At the r2SCAN level, BaAl₂TeO₆ (space group No. 15) shows an elastic constant (C11) of 104 GPa, an elastic constant (C12) of 48.3 GPa, an elastic constant (C13) of 45.9 GPa, an elastic constant (C22) of 74.1 GPa, an elastic constant (C23) of 36.5 GPa and an elastic constant (C33) of 202 GPa.
At the r2SCAN level, Ti₅MoNi₄ (space group No. 123) shows an elastic constant (C11) of 232 GPa, an elastic constant (C12) of 150 GPa, an elastic constant (C13) of 127 GPa, an elastic constant (C33) of 233 GPa, an elastic constant (C44) of 44.3 GPa and an elastic constant (C66) of 53.8 GPa.